DFT results

crystal; space group; case; theory; remark; result
TiRe; Pm-3m; averaged over orientations, single crystal with fully diffuse surfaces; PBEsol + a Boltzmann size-effect model; "not checked against measurements; its bulk resistivity comes from a calculation that missed its lab check"; "line resistivity at 295 K (5 nm CD, aspect ratio 1) 17.4 μΩ·cm; line resistivity at 295 K (10 nm CD, aspect ratio 1) 11.4 μΩ·cm; line resistivity at 295 K (20 nm CD, aspect ratio 1) 8.27 μΩ·cm; line resistivity at 295 K (50 nm CD, aspect ratio 1) 6.43 μΩ·cm"
NiAs-type palladium antimonide; -; r2SCAN structure; r²SCAN with spin–orbit coupling + Boltzmann transport with a constant mean free path; not checked against measurements; "three-axis average of the transverse orbital MR at a field-mean free path product of 100 T nm 1.3 %; three-axis average of the transverse orbital MR at a field-mean free path product of 1000 T nm 38 %; relative resistivity change from orbital motion in a longitudinal magnetic field, averaged over three axes at Bℓ = 100 T nm 0.56 %; relative resistivity change from orbital motion in a longitudinal magnetic field, averaged over three axes at Bℓ = 1000 T nm 12 %"
gas-phase reaction GaMe2(OiPr) + H2O → GaMe(OH)(OiPr) + CH4; -; -; PBE0-D3(BJ); not checked against measurements; "ΔrH(298 K) -66.6 kJ/mol; entropy change of the reaction at 298 K and 1 bar -18 J/(mol K)"
bcc W(100) after random deposition of 8.1 O atoms/nm² and subsequent annealing; -; mean of 2 samples, 161 Å² surface cell; PBEsol + Boltzmann transport; "the same calculation in r2SCAN missed its lab check; the bare face reconstructs in this cell"; "diffuse scattering fraction 1 - p (0 for specular scattering) 0.766; (ρ_film − ρ0)·t/2 for a thick film with two identical surfaces 13.26 μΩ cm nm"
N-doped amorphous In-Zn-O (one N_O, In:Zn = 1:1); -; at an O site originally bonded to Zn at 1.96 Å, In at 2.09 Å, In at 2.14 Å, Zn at 2.22 Å; r2SCAN meta-GGA; "a learned potential made the glass; not checked against measurements, and a related check on crystals missed; the RPA puts such levels lower in energy; one site in one model; includes a lasting rearrangement of the glass; in a larger cell the conduction band may take its electrons"; (+/-) defect level below the bottom of the conduction band 0.05 eV
a Si dangling bond (backed by three O) near the interface of SiO2 on Si(001) (model 4); -; 3.3 Å into the amorphous SiO2 from interface 1, total charge 0, reaction: Si• + H2 → Si-H + H; LC-ωPBE; "one path at one site in one model; the same calculation in HSE06 missed its lab check"; ETS − EIS 0.56 eV
amorphous In-Ga-O with In:Ga = 1:5; -; O atom (bonded to 3 Ga at 1.87 to 1.97 Å), defect-free, quenched sample 1; LAK on r²SCAN geometries; "such values missed their lab check; a learned potential made the glass"; oxygen-17 quadrupolar coupling C_Q 5.38 MHz
alpha-aluminium oxide; #167; H_i-H_i complex, charge +2, C1 symmetry, atom: the other of the defect's two H, with 1 O as neighbours; r2SCAN meta-GGA; -; "single-atom spring constant k_max along the stiffest direction with all other atoms clamped 37.0 eV/Å²; self-force constant along the middle principal axis with the rest of the lattice frozen 5.52 eV/Å²; on-site IFC (softest axis, other atoms fixed) 3.62 eV/Å²; ΔZPE (H − D, harmonic approximation) 95 meV"
amorphous InGaZnO4 of low density (4.75 g/cm³); -; "O atom (bonded to 1 In, 1 Ga and 1 Zn; 3.45 Å from the defect) at an O vacancy (charge 0; the missing O was bonded to 1 In, 1 Ga and 2 Zn; nearest metals Zn at 2.1 Å, Ga at 2.2 Å, In at 2.3 Å, Zn at 2.4 Å and Zn at 3.0 Å)"; LAK on r²SCAN geometries; "such values missed their lab check; a learned potential made the glass"; oxygen-17 quadrupolar coupling C_Q 2.72 MHz
titanium–rhenium neutral-atom pair in isolation; -; lowest electronic state found, classical scattering by the repulsive part of the potential, Ti striking Re at rest, by laboratory energy; scalar-relativistic r²SCAN; not checked against measurements; "Sn(E = 126 eV) 159 eV Å²; Sn(E = 377 eV) 317 eV Å²; Sn(E = 1257 eV) 612 eV Å²; Sn(E = 3771 eV) 988 eV Å²"
SrTiO3 in the amorphous state; -; reaction Ti-O + H2O → Ti-OH + H-O of one molecule with one Ti-O bond, at one 1.96 Å bond picked for a low product, with the attacked Ti bonded to 5 O, and the leaving O to 2 Ti and 1 Sr at angles of 103° and 121° to the bond; PBE0-D3(BJ) on r²SCAN+rVV10 geometries; "barely checked against measurements; a learned potential made the glass; other bonds change too; probably about 0.2 eV too low, to judge by coupled cluster on molecules; the search is unsure in glasses with a metal; the attacked bond doesn't fully break"; "ΔE‡ (relative to the separated gas molecule and glass) 0.45 eV; reaction barrier measured from the molecule's most stable state beside the bond 0.47 eV"
amorphous SiO2 film surface with an areal OH density of 4.1/nm²; -; "reaction O-H* + Ru(dmbd)(CO)3 → O-Ru(CO)3(dmbd·H)* (Ru(dmbd)(CO)3 = tricarbonyl(2,3-dimethylbutadiene)ruthenium) at a full inhibitor layer of butylphosphonic acid (bound by BuPO3H2 + OH* → PC4H10O3* + H2O; 3.4 per nm²), less one molecule per cell,, 1.45 nm² cell"; ωB97M-V//r²SCAN+rVV10; "not checked against measurements; an unconfirmed saddle; one patch of a glass that a learned potential made; the slab has a lower form"; "TS energy relative to separated reactants 1.00 eV; energy barrier with respect to the adsorbed state 1.93 eV"
aqueous conversion of [Ce(C2H3O2)2(H2O)6]⁺ (capped square antiprismatic, doublet, ligand bound by 3 carboxyl O) to [Ce(C2H3O2)2(H2O)5]⁺ (capped square antiprismatic, doublet, ligand bound by 4 carboxyl O); -; "balanced by liquid water; ligand, in any protonation state: acetate"; ωB97M-V/SMD//B3LYP-D4 with 12 explicit outer waters and a learned potential's vibrations; "not checked against measurements; unsure by about 10 kJ/mol"; standard-state Gibbs free energy change (25 °C) 6.0 kJ/mol
interstitial F in amorphous In-Ga-Zn oxide (In:Ga:Zn = 3:1:2); -; charge -1, as a fluoride ion, with F bonded to In at 2.09 Å, In at 2.30 Å, In at 2.56 Å; r2SCAN meta-GGA; a learned potential made the glass; "largest harmonic vibrational wavenumber with only the defect atoms free to move 437 1/cm; QTAIM charge of that F atom -0.80 e"
Al(N(CH3)2)F* → AlF* + N(CH3)2* on the Al/Ir-terminated IrAl(110) surface; -; -; rev-vdW-DF2; this method puts whole depositions too far uphill; reaction energy E_rxn, non-interacting separate adsorbates 0.47 eV
WSi2; I4/mmm; interstitial Cu; optB86b-vdW on r²SCAN geometries; "not checked against measurements; may not be converged with the cell's size"; Cu defect formation energy (reference: elemental bulk Cu) 3.34 eV